DFT results

A15 Ta3Ge (Pm-3n)
functional: r²SCAN
CIE L*: 79
a* coordinate in CIELAB color space: 1
b* value: 1
C* (CIELAB color): 2

InY5 (P4/mmm, No. 123)
functional: r²SCAN
CIE L*: 74
a* coordinate in CIELAB color space: 4
b* value: -3
C* (CIELAB color): 5

Zr2TcPd (Fm-3m)
functional: r²SCAN
CIE L*: 78
a* coordinate in CIELAB color space: 3
b* value: 5
C* (CIELAB color): 6

Nb2Y2GeSi (P4mm, No. 99)
functional: r²SCAN
CIE L*: 75
a* coordinate in CIELAB color space: 0.00
b* value: -5
C* (CIELAB color): 5

Hf4AuSi4 (C2/m)
functional: r²SCAN
CIE L*: 75
a* coordinate in CIELAB color space: 1
b* value: 1
C* (CIELAB color): 2

Mn3Ge (Pmmn, No. 59)
functional: r²SCAN
CIE L*: 76
a* coordinate in CIELAB color space: 0.00
b* value: 2
C* (CIELAB color): 2

ZrY3P4 (Cmmm, No. 65)
functional: r²SCAN
CIE L*: 68
a* coordinate in CIELAB color space: -2
b* value: -2
C* (CIELAB color): 3

ZnAgMgLa (F-43m, No. 216)
functional: r²SCAN
CIE L*: 80
a* coordinate in CIELAB color space: 8
b* value: 5
C* (CIELAB color): 10

Ir2CrHf (P4/mmm, No. 123)
functional: r²SCAN
CIE L*: 77
a* coordinate in CIELAB color space: 3
b* value: 2
C* (CIELAB color): 4

MgSn5 (C2/m)
functional: r²SCAN
CIE L*: 94
a* coordinate in CIELAB color space: 0.00
b* value: 0.00
C* (CIELAB color): 0.00

Cu4Ca2GeSi (P-3m1, No. 164)
functional: r²SCAN
CIE L*: 77
a* coordinate in CIELAB color space: 6
b* value: 12
C* (CIELAB color): 13

Sn12Au4Sr (Im-3, No. 204)
functional: r²SCAN
CIE L*: 86
a* coordinate in CIELAB color space: 1
b* value: 2
C* (CIELAB color): 2

PtIr2Mg3Y3 (P-62m, No. 189)
functional: r²SCAN
CIE L*: 80
a* coordinate in CIELAB color space: 3
b* value: 0.00
C* (CIELAB color): 3

BiNiTi (Pmma, No. 51)
functional: r2SCAN+rVV10
CIE L*: 78
a* coordinate in CIELAB color space: 1
b* value: -3
C* (CIELAB color): 3

Au17Ba2 (R-3m, No. 166)
functional: r²SCAN
CIE L*: 81
a* coordinate in CIELAB color space: 5
b* value: 15
C* (CIELAB color): 16

TaScN2 (R3m, No. 160)
functional: r²SCAN
CIE L*: 80
a* coordinate in CIELAB color space: -7
b* value: 9
C* (CIELAB color): 11

Ti2WGe2 (P4/mbm)
functional: r²SCAN
CIE L*: 75
a* coordinate in CIELAB color space: 0.00
b* value: 1
C* (CIELAB color): 1

Hf2V3Ir (R-3m)
functional: r²SCAN
CIE L*: 84
a* coordinate in CIELAB color space: 0.00
b* value: 6
C* (CIELAB color): 6

Ir3Sr (R-3m, No. 166)
functional: r²SCAN
CIE L*: 84
a* coordinate in CIELAB color space: 0.00
b* value: 4
C* (CIELAB color): 4

InAg2Sc (Fm-3m, No. 225)
functional: r²SCAN
CIE L*: 72
a* coordinate in CIELAB color space: 11
b* value: 0.00
C* (CIELAB color): 11

In2AgTi (P4/mmm, No. 123)
functional: r²SCAN
CIE L*: 76
a* coordinate in CIELAB color space: 0.00
b* value: -1
C* (CIELAB color): 1

Cu4RuY5 (P4/mmm, No. 123)
functional: r²SCAN
CIE L*: 74
a* coordinate in CIELAB color space: 0.00
b* value: 9
C* (CIELAB color): 9

Ti5Si2Sb (I4/mcm)
functional: r²SCAN
CIE L*: 75
a* coordinate in CIELAB color space: -1
b* value: 6
C* (CIELAB color): 6

ZnAs4 (P21/c)
functional: r²SCAN
CIE L*: 73
a* coordinate in CIELAB color space: -1
b* value: 1
C* (CIELAB color): 1

AlRu2Si (P4/mmm, No. 123)
functional: r²SCAN
CIE L*: 61
a* coordinate in CIELAB color space: -7
b* value: -11
C* (CIELAB color): 13

AlInPd4Y2 (P-3m1, No. 164)
functional: r²SCAN
CIE L*: 74
a* coordinate in CIELAB color space: 15
b* value: 13
C* (CIELAB color): 21

AuSrSb (P-6m2, No. 187)
functional: r2SCAN+rVV10
CIE L*: 73
a* coordinate in CIELAB color space: 0.00
b* value: -1
C* (CIELAB color): 1

Ca2PdPtZn (Imm2)
functional: r²SCAN
CIE L*: 74
a* coordinate in CIELAB color space: -1
b* value: 5
C* (CIELAB color): 5

Sn3Rh2La2 (C2/m, No. 12)
functional: r²SCAN
CIE L*: 77
a* coordinate in CIELAB color space: -1
b* value: 5
C* (CIELAB color): 5

LuCo6Ge6 (P6/mmm)
functional: r²SCAN
CIE L*: 73
a* coordinate in CIELAB color space: 0.00
b* value: -2
C* (CIELAB color): 2

V6C3N (R3, No. 146)
functional: r²SCAN
CIE L*: 80
a* coordinate in CIELAB color space: 0.00
b* value: 3
C* (CIELAB color): 3

AuRh2Ti (P4/mmm, No. 123)
functional: r²SCAN
CIE L*: 85
a* coordinate in CIELAB color space: -1
b* value: -2
C* (CIELAB color): 2